compound, symmetry, case, theory, result
NiBeSi, Pnma, no spin, DFT (PBE), bulk modulus B_0 167 GPa
orthorhombic K2ZrSiO5, Cmcm, -, G₀W₀@r²SCAN, "theoretical direct–fundamental quasiparticle gap difference (G₀W₀, electron–hole interaction neglected) 0.11 eV"
monoclinic AgNiRuO4, P2/m, -, r²SCAN+U, volumetric mass density 5.75 g/cm3; ΔE vs. competing phases 31 meV per atom; density of states at the Fermi level 0.01 per eV per atom
orthorhombic KSnCl3, Pnma, -, G0W0 with the Bethe-Salpeter equation (from r²SCAN), lowest G₀W₀-BSE excitation energy at Q = 0 4.60 eV; theoretical binding energy of the exciton associated with the optical gap 0.63 eV